Relaxed structures from a DFT study of Ta on Si's site at the C core of the 90° Shockley partial in SiC (F-43m)

They can include metastable forms and reference structures, such as a clean host or a free molecule. Learned potentials proposed many of the starting structures, and made any amorphous part.

The defect in the dipole's cell (C288Si287Ta, net moment 1 μB), relaxed in r2SCAN:
576
Lattice="15.0888 -15.1411 0.0158 16.9147 15.1411 -0.0209 0 0 12.3218" pbc="T T T"
Si 17.463 -12.284 0.012
C 12.063 -10.412 0.01
Si 13.845 -9.774 0.009
C 8.445 -7.881 0.013
C 13.826 -7.882 0.006
Si 15.611 -7.253 0.006
C 15.644 -5.364 0.005
C 20.926 -5.382 0.007
Si 22.698 -4.789 0.024
Si 6.601 -4.692 0.009
Si 17.43 -4.734 0.003
C 22.751 -2.901 0.026
C 27.849 -2.92 0.012
C 6.525 -2.802 0.005
C 17.534 -2.846 0.001
Si 2.876 -2.194 0.011
Si 14.03 -2.199 0.002
C 2.617 -0.308 0.033
C 14.289 -0.316 0.004
Si 0.815 0.322 0.006
Si 6.052 0.362 0.016
C 16.268 2.211 -0.001
C 27.309 2.157 0.026
Si 18.063 2.841 -0.001
Si 29.071 2.834 0.004
Si 12.822 2.897 -0.001
C 18.151 4.733 -0.002
C 23.552 4.681 0.02
C 12.867 4.764 0.005
Si 25.358 5.335 0.003
Si 14.629 5.376 0.001
Si 19.944 5.357 0
C 9.341 7.241 -0.003
C 14.636 7.255 0.005
C 19.967 7.255 -0.001
Si 11.104 7.85 0.019
Si 16.4 7.887 -0.002
Si 21.754 7.895 0.007
C 11.082 9.715 0.049
C 16.364 9.775 -0.004
C 21.73 9.794 -0.006
Si 12.829 10.351 0.008
Si 18.128 10.41 -0.008
C 18.031 12.299 -0.015
Si 14.475 12.904 -0.014
Si 10.913 0.499 0.138
Si 23.547 2.757 0.108
Si 24.522 -2.337 0.184
C 25.066 -0.518 0.634
Si 8.814 0.504 1.165
C 26.599 -0.5 1.328
C 9.409 -2.733 1.448
C 14.743 -10.405 1.549
C 20.033 -10.367 1.53
Si 16.511 -9.769 1.547
C 11.132 -7.886 1.545
C 16.493 -7.884 1.545
C 21.777 -7.883 1.538
Si 12.932 -7.251 1.547
Si 18.263 -7.25 1.544
C 12.966 -5.352 1.547
C 18.292 -5.369 1.543
C 7.55 -5.297 1.545
Si 20.064 -4.754 1.546
Si 9.368 -4.66 1.507
Si 14.772 -4.729 1.545
C 20.147 -2.869 1.54
C 14.877 -2.838 1.547
Si 11.337 -2.151 1.526
Si 16.692 -2.205 1.539
C 22.171 -0.382 1.489
C 16.932 -0.318 1.525
Si 18.753 0.311 1.497
Si 30.182 0.312 1.517
C 3.264 2.229 1.534
C 13.644 2.219 1.541
C 18.958 2.2 1.525
C 8.448 2.318 1.465
Si 15.42 2.849 1.54
Si 20.786 2.808 1.53
Si 4.985 2.904 1.516
Si 10.2 2.946 1.524
C 15.494 4.737 1.541
C 20.846 4.712 1.536
C 26.248 4.666 1.536
C 10.22 4.795 1.538
Si 6.699 5.401 1.507
Si 11.989 5.38 1.544
Si 17.272 5.368 1.538
C 17.29 7.26 1.539
C 22.667 7.255 1.544
Si 13.748 7.871 1.547
Si 19.07 7.893 1.538
C 19.041 9.789 1.534
Si 15.464 10.394 1.537
Si 20.82 10.434 1.533
C 15.372 12.28 1.527
Si 17.112 12.93 1.525
C 16.891 14.821 1.521
C 13.068 -12.935 1.555
Si 14.826 -12.293 1.554
Si 11.138 -9.8 1.55
Si 23.546 -7.295 1.551
Si 7.545 -7.228 1.555
C 23.542 -5.447 1.56
Si 25.293 -4.845 1.63
C 3.825 -2.811 1.555
Si 21.919 -2.274 1.555
Si 26.97 -2.337 1.562
Si 5.611 -2.143 1.568
C 5.337 -0.256 1.613
C 11.754 -0.299 1.589
Si 3.483 0.344 1.564
Si 13.498 0.327 1.559
Si 26.284 2.73 1.557
Si 22.651 5.335 1.564
C 11.989 7.243 1.557
C 13.715 9.749 1.551
C 25.267 -3.003 1.725
C 24.39 2.102 1.675
Si 23.917 0.225 1.879
C 9.091 -0.277 2.892
Si 8.601 -2.104 3.02
C 29.281 -0.336 3.015
Si 21.333 0.268 3.017
Si 27.407 0.263 2.971
Si 7.58 2.947 3.014
C 7.581 4.801 3.042
C 15.723 -12.926 3.091
Si 17.471 -12.285 3.093
C 12.055 -10.421 3.088
C 17.399 -10.402 3.087
Si 13.839 -9.78 3.087
Si 19.153 -9.76 3.081
C 8.443 -7.882 3.093
C 13.825 -7.887 3.085
C 19.133 -7.888 3.082
Si 15.61 -7.255 3.085
Si 20.896 -7.274 3.08
Si 10.239 -7.228 3.082
C 15.645 -5.366 3.084
C 20.903 -5.416 3.085
C 10.257 -5.302 3.07
Si 22.668 -4.847 3.093
Si 12.081 -4.703 3.086
Si 17.43 -4.735 3.083
Si 6.653 -4.635 3.091
C 22.674 -3.019 3.091
C 27.851 -2.905 3.109
C 12.163 -2.806 3.095
C 17.533 -2.848 3.08
C 6.646 -2.669 3.091
Si 2.868 -2.196 3.088
Si 14.023 -2.192 3.09
Si 19.32 -2.224 3.077
C 2.626 -0.306 3.088
C 14.295 -0.309 3.111
C 19.543 -0.335 3.055
Si 0.827 0.324 3.072
Si 10.864 0.347 3.09
Si 16.1 0.322 3.085
C 11.013 2.238 3.059
C 16.282 2.211 3.076
C 21.656 2.158 3.091
C 27.25 2.163 3.07
C 5.824 2.352 3.068
Si 18.081 2.842 3.069
Si 29.042 2.821 3.063
Si 12.786 2.853 3.075
C 12.846 4.735 3.083
C 18.158 4.736 3.075
C 23.546 4.685 3.121
Si 25.354 5.333 3.082
Si 9.344 5.398 3.073
Si 14.617 5.363 3.081
Si 19.953 5.361 3.077
C 14.629 7.245 3.085
C 9.339 7.252 3.083
C 19.976 7.266 3.076
Si 11.108 7.844 3.104
Si 16.396 7.883 3.079
Si 21.769 7.91 3.079
C 11.092 9.697 3.134
C 16.36 9.771 3.077
C 21.762 9.832 3.072
Si 12.828 10.355 3.098
Si 18.124 10.407 3.072
C 18.027 12.296 3.065
Si 14.468 12.915 3.059
Si 6.016 0.502 3.215
Si 23.527 2.763 3.186
Si 24.355 -2.351 3.273
C 23.84 -0.514 3.738
Si 8.107 0.51 4.25
C 22.299 -0.502 4.405
C 8.438 2.321 4.549
C 13.046 -12.938 4.623
Si 14.817 -12.299 4.628
C 14.739 -10.409 4.628
C 20.032 -10.363 4.63
Si 11.155 -9.776 4.627
Si 16.508 -9.773 4.626
C 11.142 -7.872 4.621
C 16.49 -7.887 4.625
C 21.779 -7.88 4.621
Si 18.259 -7.254 4.622
Si 23.547 -7.285 4.638
Si 7.544 -7.226 4.633
Si 12.938 -7.246 4.624
C 12.971 -5.352 4.621
C 18.286 -5.376 4.624
C 23.544 -5.429 4.645
C 7.55 -5.299 4.63
Si 20.058 -4.768 4.623
Si 9.366 -4.661 4.621
Si 14.775 -4.729 4.624
C 20.132 -2.893 4.621
C 3.807 -2.829 4.622
C 14.883 -2.842 4.623
C 9.402 -2.734 4.618
Si 21.9 -2.331 4.612
Si 26.96 -2.273 4.637
Si 16.694 -2.205 4.62
Si 5.576 -2.144 4.627
C 26.731 -0.378 4.556
C 16.936 -0.32 4.62
Si 3.421 0.336 4.647
Si 13.433 0.339 4.645
Si 18.734 0.314 4.601
Si 30.158 0.31 4.573
C 3.258 2.229 4.623
C 13.632 2.221 4.618
C 18.944 2.206 4.613
Si 15.416 2.846 4.613
Si 20.766 2.822 4.612
Si 26.345 2.814 4.635
Si 4.982 2.91 4.62
Si 10.194 2.901 4.598
C 15.492 4.735 4.619
C 20.839 4.723 4.621
C 26.282 4.715 4.618
C 10.216 4.767 4.609
Si 6.701 5.4 4.593
Si 11.984 5.368 4.626
Si 17.272 5.366 4.615
Si 22.642 5.352 4.635
C 11.988 7.235 4.64
C 17.289 7.257 4.617
C 22.663 7.266 4.623
Si 13.748 7.866 4.628
Si 19.068 7.888 4.616
C 13.717 9.741 4.63
C 19.037 9.782 4.612
Si 15.463 10.396 4.617
Si 20.814 10.426 4.61
C 15.371 12.286 4.605
Si 17.112 12.932 4.603
C 16.891 14.825 4.586
Si 25.3 -4.827 4.687
C 25.277 -2.972 4.747
Si 11.295 -2.154 4.651
C 5.164 -0.282 4.682
C 11.573 -0.269 4.693
C 24.558 2.147 4.732
Si 24.985 0.264 4.955
C 7.826 -0.283 5.96
Si 21.5 0.255 6.046
C 10.272 -5.326 6.15
Si 8.321 -2.136 6.093
C 19.628 -0.34 6.102
C 29.362 -0.338 6.129
Si 16.084 0.321 6.149
Si 27.571 0.266 6.086
C 21.685 2.158 6.133
C 5.876 2.257 6.145
Si 18.06 2.842 6.144
Si 7.589 2.934 6.102
C 7.58 4.79 6.128
Si 9.345 5.386 6.148
C 18.031 12.299 6.146
Si 14.472 12.907 6.146
C 15.713 -12.926 6.171
Si 17.463 -12.284 6.172
C 12.062 -10.411 6.168
C 17.398 -10.397 6.168
Si 13.844 -9.774 6.168
Si 19.15 -9.743 6.162
C 8.445 -7.876 6.174
C 13.826 -7.882 6.166
C 19.138 -7.87 6.163
Si 15.61 -7.253 6.166
Si 20.906 -7.256 6.161
Si 10.245 -7.235 6.162
C 15.644 -5.364 6.166
C 20.926 -5.383 6.166
Si 22.698 -4.79 6.183
Si 6.601 -4.691 6.169
Si 12.091 -4.713 6.161
Si 17.43 -4.735 6.164
C 22.749 -2.902 6.186
C 27.845 -2.915 6.173
C 6.525 -2.801 6.166
C 12.193 -2.824 6.16
C 17.534 -2.846 6.161
Si 2.876 -2.194 6.171
Si 14.03 -2.199 6.162
Si 19.329 -2.224 6.152
C 2.617 -0.307 6.193
C 14.288 -0.315 6.162
Si 0.814 0.322 6.166
Si 6.052 0.362 6.177
C 16.266 2.211 6.153
C 27.282 2.164 6.161
C 11.07 2.345 6.153
Si 23.53 2.782 6.186
Si 29.06 2.836 6.152
Si 12.822 2.897 6.159
C 18.15 4.735 6.156
C 23.549 4.697 6.178
C 12.867 4.764 6.166
Si 25.357 5.344 6.158
Si 14.629 5.376 6.162
Si 19.943 5.359 6.157
C 9.341 7.242 6.158
C 14.637 7.255 6.167
C 19.966 7.257 6.158
Si 11.105 7.851 6.181
Si 16.401 7.887 6.159
Si 21.752 7.901 6.158
C 11.082 9.716 6.211
C 16.364 9.775 6.157
C 21.73 9.798 6.152
Si 12.828 10.355 6.169
Si 18.128 10.41 6.153
Si 24.516 -2.324 6.335
Si 10.913 0.499 6.298
C 25.054 -0.483 6.78
Si 8.814 0.505 7.327
C 26.588 -0.486 7.484
C 9.41 -2.731 7.609
C 8.449 2.319 7.627
C 13.06 -12.934 7.707
Si 14.822 -12.293 7.711
C 14.743 -10.405 7.709
C 20.033 -10.367 7.691
Si 11.148 -9.791 7.709
Si 16.51 -9.77 7.708
C 11.136 -7.88 7.706
C 16.492 -7.885 7.706
C 21.777 -7.882 7.699
Si 18.262 -7.252 7.704
Si 23.546 -7.294 7.711
Si 7.547 -7.221 7.714
Si 12.935 -7.249 7.708
C 12.967 -5.351 7.707
C 18.29 -5.372 7.704
C 23.542 -5.444 7.721
C 7.551 -5.292 7.706
Si 20.062 -4.759 7.706
Si 9.37 -4.656 7.668
Si 14.771 -4.729 7.706
C 20.141 -2.876 7.701
C 3.825 -2.811 7.715
C 14.874 -2.839 7.708
Si 21.912 -2.287 7.714
Si 26.965 -2.327 7.719
Si 11.338 -2.151 7.686
Si 16.687 -2.208 7.699
Si 5.611 -2.142 7.728
C 22.152 -0.396 7.654
C 11.755 -0.299 7.75
C 16.923 -0.322 7.684
Si 3.483 0.344 7.725
Si 13.498 0.327 7.719
Si 18.738 0.305 7.652
Si 30.178 0.312 7.674
C 3.263 2.229 7.694
C 13.644 2.219 7.701
C 18.928 2.195 7.673
Si 15.42 2.848 7.699
Si 20.743 2.802 7.667
Si 26.323 2.756 7.704
Si 4.985 2.904 7.677
Si 10.2 2.946 7.685
C 15.495 4.736 7.702
C 20.842 4.71 7.695
C 26.26 4.68 7.693
C 10.22 4.795 7.699
Si 6.699 5.402 7.668
Si 11.99 5.38 7.705
Si 17.272 5.367 7.698
Si 22.64 5.361 7.702
C 11.989 7.244 7.718
C 17.291 7.259 7.7
C 22.664 7.272 7.697
Si 13.749 7.871 7.708
Si 19.071 7.893 7.698
C 13.715 9.75 7.711
C 19.041 9.789 7.695
Si 15.464 10.394 7.698
Si 20.821 10.434 7.694
C 15.372 12.281 7.686
Si 17.111 12.93 7.685
C 16.889 14.822 7.68
Si 25.29 -4.838 7.788
C 5.337 -0.256 7.774
C 24.437 2.13 7.75
C 25.261 -2.99 7.88
Si 23.885 0.194 8.043
C 9.092 -0.276 9.054
Si 27.409 0.262 9.131
C 15.72 -12.926 9.25
C 12.058 -10.42 9.248
C 17.398 -10.402 9.247
Si 13.842 -9.779 9.248
Si 19.152 -9.76 9.242
C 13.826 -7.887 9.246
C 19.133 -7.888 9.243
Si 15.609 -7.256 9.246
Si 20.896 -7.275 9.241
Si 10.247 -7.218 9.243
C 15.643 -5.369 9.245
C 20.903 -5.417 9.246
C 10.261 -5.296 9.23
Si 12.084 -4.7 9.247
Si 17.426 -4.74 9.243
C 17.523 -2.857 9.241
Si 2.868 -2.197 9.249
Si 19.305 -2.24 9.238
Si 8.602 -2.103 9.181
C 19.507 -0.36 9.214
C 2.625 -0.306 9.248
C 29.281 -0.336 9.175
Si 21.275 0.224 9.174
Si 0.826 0.324 9.232
Si 16.095 0.319 9.246
C 21.512 2.104 9.233
C 11.014 2.238 9.22
C 16.277 2.209 9.237
C 27.259 2.163 9.229
C 5.824 2.352 9.229
Si 18.072 2.838 9.229
Si 29.051 2.823 9.223
Si 7.58 2.947 9.175
Si 12.788 2.853 9.236
C 12.847 4.735 9.244
C 18.157 4.733 9.235
C 7.581 4.802 9.203
Si 9.344 5.399 9.234
Si 14.618 5.361 9.242
Si 19.95 5.36 9.236
Si 25.381 5.358 9.238
C 14.63 7.244 9.245
C 9.339 7.253 9.244
C 19.978 7.266 9.237
Si 16.397 7.882 9.24
Si 21.769 7.912 9.24
C 16.361 9.77 9.237
C 21.763 9.833 9.234
Si 18.125 10.407 9.233
C 18.026 12.296 9.225
Si 14.468 12.915 9.219
Si 17.47 -12.285 9.253
C 8.454 -7.867 9.254
Si 22.668 -4.848 9.255
Si 6.654 -4.633 9.253
C 22.674 -3.017 9.253
C 27.849 -2.903 9.265
C 12.164 -2.804 9.256
C 6.646 -2.668 9.252
Si 14.022 -2.192 9.251
C 14.292 -0.31 9.272
Si 10.865 0.347 9.252
C 23.554 4.77 9.259
Si 11.108 7.846 9.263
C 11.091 9.701 9.292
Si 12.828 10.356 9.256
Si 24.354 -2.353 9.433
Si 6.016 0.502 9.376
Ta 23.514 2.698 9.422
C 23.826 -0.492 9.927
Si 8.107 0.51 10.411
C 22.285 -0.5 10.565
C 26.747 -0.388 10.721
Si 30.16 0.309 10.735
C 8.438 2.321 10.71
C 16.892 14.824 10.746
C 13.049 -12.938 10.786
Si 14.818 -12.299 10.79
C 14.739 -10.409 10.789
C 20.031 -10.363 10.791
Si 11.161 -9.775 10.79
Si 16.509 -9.773 10.788
C 11.144 -7.871 10.783
C 16.49 -7.888 10.787
C 21.779 -7.88 10.782
Si 18.259 -7.255 10.784
Si 23.547 -7.285 10.799
Si 7.548 -7.224 10.797
Si 12.939 -7.246 10.785
C 12.971 -5.352 10.782
C 18.285 -5.378 10.785
C 23.544 -5.428 10.807
C 7.551 -5.298 10.792
Si 20.057 -4.769 10.785
Si 25.3 -4.828 10.847
Si 9.367 -4.66 10.782
Si 14.774 -4.73 10.785
C 20.13 -2.896 10.782
C 3.807 -2.83 10.784
C 14.881 -2.844 10.785
C 9.402 -2.734 10.78
Si 21.898 -2.333 10.776
Si 26.967 -2.279 10.799
Si 11.295 -2.153 10.812
Si 16.69 -2.208 10.782
Si 5.576 -2.144 10.789
C 5.164 -0.282 10.842
C 16.927 -0.324 10.783
Si 3.421 0.336 10.807
Si 13.434 0.338 10.808
Si 18.72 0.306 10.766
C 3.256 2.229 10.783
C 13.633 2.221 10.781
C 18.921 2.198 10.783
Si 15.417 2.844 10.777
Si 20.73 2.819 10.784
Si 26.401 2.806 10.822
Si 4.981 2.91 10.781
Si 10.195 2.9 10.759
C 15.493 4.734 10.781
C 20.835 4.719 10.78
C 26.287 4.71 10.78
C 10.216 4.767 10.769
Si 6.7 5.4 10.754
Si 11.984 5.369 10.786
Si 17.273 5.364 10.777
Si 22.633 5.357 10.81
C 11.987 7.236 10.799
C 17.29 7.256 10.779
C 22.665 7.269 10.79
Si 13.748 7.865 10.787
Si 19.069 7.887 10.777
C 13.717 9.741 10.789
C 19.037 9.781 10.773
Si 15.463 10.395 10.776
Si 20.815 10.424 10.773
C 15.371 12.285 10.764
Si 17.112 12.931 10.763
C 25.278 -2.97 10.906
C 11.573 -0.269 10.855
C 24.667 2.081 11.029
Si 25.02 0.218 11.166
C 7.825 -0.284 12.121
Si 21.497 0.255 12.211
C 15.714 -12.927 12.333
C 17.398 -10.397 12.329
Si 19.15 -9.742 12.324
C 19.138 -7.87 12.324
Si 20.906 -7.255 12.323
Si 10.244 -7.238 12.324
C 10.272 -5.328 12.311
Si 12.091 -4.714 12.323
C 12.193 -2.824 12.322
Si 19.329 -2.224 12.314
Si 8.321 -2.137 12.254
C 19.627 -0.34 12.263
C 29.371 -0.342 12.292
Si 16.085 0.321 12.313
Si 27.586 0.259 12.257
C 21.69 2.156 12.285
C 5.875 2.256 12.305
C 11.07 2.345 12.314
Si 7.589 2.934 12.263
C 7.58 4.79 12.289
Si 9.345 5.386 12.308
